At the PBE0-D3(BJ)/SMD//B3LYP-D4 level, the aqueous cleavage of the Si-C bond of SiF3-CH2F (a cluster model of a low-k film, as made or after a plasma) by acid hydrolysis with H3O⁺ (3 further explicit waters, etchant at 1 mol/L, associative path) (remark: this method missed its lab check; in ωB97M-V/SMD it lies below a neighboring minimum, so is no barrier from that side; probably too high, as the hydronium must stay beside the bond) shows a ΔG at 25 °C from the separated reactants to the first transition state (Si–O bond formation with hydrogen transfer) of 39.7 kJ/mol.
According to ωB97M-V/SMD//B3LYP-D4, the Ge-H bond cleavage of cluster Ge(SiH3)3-H (SiGe model) by OH⁻(aq) with N(CH3)4⁺(aq) (extra explicit H2O: 3, etchant: 1 mol/L, preassociated, pathway: direct, no adduct) (remark: this method missed its lab check; no saddle was found, so a constrained structure stands in for it) has a free energy of TS1 (forming Ge-O, breaking Ge-H) relative to isolated reactants at 25 °C of 117.5 kJ/mol.
According to r2SCAN-D4/SMD//B3LYP-D4, F⁻-mediated splitting of Si(OH)F2-OSiH3 (SiO2 model cluster) at its Si–O bond under aqueous conditions (1 M etchant, 4 more waters treated explicitly, associative channel) (remark: this method missed its lab check; in ωB97M-V/SMD it lies below a neighboring minimum, so is no barrier from that side; the vibrations don't confirm a saddle) has a ΔG‡(TS1) vs. separated reactants (Si–F formation, 25 °C) of 5.6 kJ/mol.
According to PBE0-D3(BJ)/SMD//B3LYP-D4, the aqueous cleavage of the Si-Br bond of Si(SiH3)3-Br (a cluster model of silicon after a halogen's etch) by F⁻ (1 further explicit water, etchant at 1 mol/L, associative path) (remark: this method missed its lab check; no saddle was found, so a constrained structure stands in for it; in ωB97M-V/SMD it lies below a neighboring minimum, so is no barrier from that side; with so few waters the separated reactants lie too high, so the etchant seems too reactive) has a ΔG‡(TS1) vs. separated reactants (Si–F formation, 25 °C) of 24.0 kJ/mol.